Calculated properties

Au2AgCuIn2 [P-4m2] / r2SCAN / DOS near EF (about ±0.2 eV): 0.362 states/eV per atom
tetragonal Mn3Pt2 [#123], [100] axis strained uniaxially by -1% / PBEsol (remark: not the ground state; doubtful) / DOS near EF (about ±0.2 eV): 0.847 states/eV per atom / spin polarization P close to the Fermi level: 16.18 % / highest spin magnetic moment among all atomic sites: 3.704 μB / strain energy: 1.028 meV/atom / σ_uniaxial (tensile > 0): -1.730 GPa
monoclinic Cd2AsP3 [#5] / PBEsol / Voigt–Reuss–Hill shear modulus: 25.87 GPa / Young's modulus E in the Hill approximation: 66.41 GPa / max. Γ phonon freq. (computed cell): 441.4 cm⁻¹ / mixing energy relative to CdAs2 and CdP2 in the I4122 structure: 10.94 meV/atom / Voigt-Reuss-Hill Poisson ratio ν_VRH: 0.283 / longitudinal wave speed cL in a polycrystal: 4.200 km/s
rhombohedral Al4P2AsSb [#160], under biaxial strain of +1.5% in the (0001) plane / LDA / V/N: 23.1 Å³ per atom
Ag2Ga2Se3Te [C2] / SOGGA / enthalpy of formation: -0.32 eV atom⁻¹
tetragonal SrCaLa2Au [#123] / SG4 / enthalpy of formation: -0.14 eV atom⁻¹
orthorhombic CuGaSeTe [#24] / r2SCAN / max. Γ phonon freq. (computed cell): 221.7 cm⁻¹
monoclinic K2C4N4IBr [#12] / r2SCAN / Voigt–Reuss–Hill shear modulus: 3.87 GPa / Young's modulus E in the Hill approximation: 10.51 GPa / max. Γ phonon freq. (computed cell): 2183 cm⁻¹ / Voigt-Reuss-Hill Poisson ratio ν_VRH: 0.357 / longitudinal wave speed cL in a polycrystal: 2.814 km/s / transverse acoustic velocity vT in polycrystalline form: 1.328 km/s